First-principles data

Calculations on gaseous CaMe (name: methylcalcium) with PBE0-D3(BJ)//ωB97X-D3(BJ) (remark: not checked against measurements) yield an IP_vert of 5.52 eV, an IE_ad of 5.49 eV, an EA_vert of 0.80 eV, an adiabatic electron affinity EA_ad of 0.84 eV and an anion vertical detachment energy of 0.83 eV.